{"compound": "AuLi2AsTe4", "space_group": "P-42m", "system": "-2.4% biaxial strain in the (110) plane, other dimensions held", "method": "revPBE", "calculated bandgap energy [eV]": 0.00}
{"compound": "Y3Ag4", "space_group": "R-3", "method": "PET-OMat-S (machine-learned potential)", "remark": "without LO-TO splitting", "highest Γ-point phonon frequency [1/cm]": 156}
{"compound": "PbRuO3Se", "space_group": "Amm2", "method": "GGA-PBEsol", "mean density of states in a window of roughly ±0.2 eV centred on EF [states/eV per atom]": 0.648, "spin polarization around the Fermi energy [%]": 13.28, "maximum site-projected spin moment [Bohr magnetons]": 0.732}
{"compound": "Mo6GaAs", "space_group": "Pm-3", "method": "PET-OMAD-S (machine-learned potential)", "bulk modulus B0 [GPa]": 236}
{"compound": "LaYSc2O6", "space_group": "P-3m1", "system": "-1.5% biaxial strain in the (0001) plane", "method": "PBE0", "calculated minimum direct band gap [eV]": 5.649}
{"compound": "Mg4SeTe3", "space_group": "R3m", "method": "PET-OMAD-S (machine-learned potential)", "average volume per atom [Å^3/atom]": 31.4}
{"compound": "TiCrCo2Sb2", "space_group": "R3m", "system": "+0.5% strain applied along the [11-20] axis", "method": "vdW-DF", "mean density of states in a window of roughly ±0.2 eV centred on EF [states/eV per atom]": 0.517, "spin polarization around the Fermi energy [%]": 99.80, "maximum site-projected spin moment [Bohr magnetons]": 2.462}
{"compound": "NiSi", "space_group": "Fm-3m", "method": "GGA-PBEsol", "mean density of states in a window of roughly ±0.2 eV centred on EF [states/eV per atom]": 0.569, "average Fermi velocity [10⁵ m/s]": 8.109, "relative energy vs. the P213 polymorph [meV per atom]": 466.4}